Calculated properties

We ran PET-OMat-S (machine-learned potential) on CaPb4S5 (Immm, No. 71) and found that its heat of formation is -0.86 eV atom⁻¹.
When TaRu3Al2 (P4/mmm) is calculated with HSE06 (remark: doubtful: it includes the strain energy of another functional's geometry), the heat of formation is -0.90 eV atom⁻¹.
We ran r²SCAN+rVV10 on Ni10PbSiAs2 (I4/mmm) and found that its heat of formation is -0.17 eV atom⁻¹.
We ran r²SCAN on Ca4AgPd3Zn2 (C2, No. 5) and found that its heat of formation is -0.60 eV atom⁻¹.
We ran HSE06 on Mg2AlGa3Te8 (C2, No. 5) and found that its heat of formation is -0.63 eV atom⁻¹.
We ran r²SCAN+rVV10 on Ti2V3Fe (R-3m, No. 166) and found that its heat of formation is -0.08 eV atom⁻¹.
We ran PBEsol on Fe5Co3 (Im-3m) and found that its heat of formation is -0.03 eV atom⁻¹.
When MnPd2Pt2Zn3 (Pmmm) is calculated with PET-OMat-S (machine-learned potential), the heat of formation is -0.51 eV atom⁻¹.
When Ag3Cu (P4/nmm, No. 129) is calculated with MACE-MPA-0 (machine-learned potential), the heat of formation is 0.03 eV atom⁻¹.
We ran HSE06 on Y3Ni2AuIn3 (P-62m, No. 189) (remark: doubtful: it includes the strain energy of another functional's geometry) and found that its heat of formation is -0.64 eV atom⁻¹.
We ran PET-OMat-S (machine-learned potential) on TaCo2Al5 (I4/mmm, No. 139) and found that its heat of formation is -0.43 eV atom⁻¹.
We ran r²SCAN+D3(BJ) on ScSeCl (Pmmn, No. 59) and found that its heat of formation is -2.21 eV atom⁻¹.